α-KHF2 in I4/mcm was studied in PBE, where its highest Γ-point phonon frequency including LO-TO splitting equals 1722 cm^-1.